r2SCAN meta-GGA gives SnTl3Rb3O8 (space group R-3m, rhombohedral) a computed direct gap Eg^dir of 1.55 eV and a computed band gap with SOC of 1.43 eV.